Simulation summary

Q: What does r²SCAN+rVV10 give for orthorhombic AgBiGeTe3 (space group Imm2)?
A: The D_calc is 7.55 g cm⁻³, the decomposition energy (negative if stable) is 64 meV per atom, the cohesive energy of the solid is 2.96 eV/atom and the DOS at the Fermi level is 0.04 per eV per atom.

Task: estimate the r²SCAN+rVV10 result for orthorhombic CuAlSeS (space group I212121).
Answer: D_calc 4.24 g cm⁻³, decomposition energy (negative if stable) 8 meV per atom and cohesive energy of the solid 4.26 eV/atom

Task: estimate the r2SCAN result for o-ZrRuP.
Answer: D_calc 8.10 g cm⁻³, decomposition energy (negative if stable) -140 meV per atom, cohesive energy of the solid 6.34 eV/atom and DOS at the Fermi level 0.60 per eV per atom

Q: What does optB88-vdW give for 2H-WSe2?
A: The D_calc is 8.93 g cm⁻³ and the decomposition energy (negative if stable) is -544 meV per atom.
When WSe2 (P63/mmc) is measured, the density is 9.2 g/cm³.

Q: What does r2SCAN give for L12 Co3Pt?
A: The D_calc is 12.65 g cm⁻³, the decomposition energy (negative if stable) is 33 meV per atom, the cohesive energy of the solid is 5.05 eV/atom and the DOS at the Fermi level is 0.61 per eV per atom.

Task: estimate the r²SCAN+rVV10 result for trigonal ScTaC (space group P3m1).
Answer: D_calc 8.71 g cm⁻³, decomposition energy (negative if stable) 109 meV per atom, cohesive energy of the solid 7.30 eV/atom and DOS at the Fermi level 0.54 per eV per atom

Q: What does r²SCAN+rVV10 give for BaRhSb2 (space group Cmcm)?
A: The D_calc is 7.44 g cm⁻³, the decomposition energy (negative if stable) is -10 meV per atom, the cohesive energy of the solid is 4.30 eV/atom and the DOS at the Fermi level is 0.43 per eV per atom.

Task: estimate the r2SCAN result for tetragonal ScSn2 (space group I41/amd).
Answer: D_calc 6.64 g cm⁻³, decomposition energy (negative if stable) -10 meV per atom, cohesive energy of the solid 3.99 eV/atom and DOS at the Fermi level 0.47 per eV per atom

Task: estimate the r2SCAN result for Zr2TaC2 (space group C2/c).
Answer: D_calc 8.71 g cm⁻³, cohesive energy of the solid 7.73 eV/atom and DOS at the Fermi level 0.32 per eV per atom

Task: estimate the r²SCAN0 result for Sr16SbSi7O32 (space group P1).
Answer: D_calc 4.68 g cm⁻³ and decomposition energy (negative if stable) 39 meV per atom

Task: estimate the r2SCAN result for FeNiP (space group Pnma).
Answer: D_calc 7.25 g cm⁻³, decomposition energy (negative if stable) -11 meV per atom, cohesive energy of the solid 4.67 eV/atom and DOS at the Fermi level 0.25 per eV per atom

Task: estimate the r²SCAN+rVV10 result for hexagonal Sb2Si3O9 (space group P63/m).
Answer: D_calc 4.18 g cm⁻³, decomposition energy (negative if stable) -4 meV per atom and cohesive energy of the solid 5.75 eV/atom